First-principles data

Crystal & Space group & System & Theory & Calculated bandgap energy [eV] \\
\hline
InGa4YN6 & P3m1 & -0.5% biaxial strain in the (0001) plane & GGA-PBEsol & 0.8 \\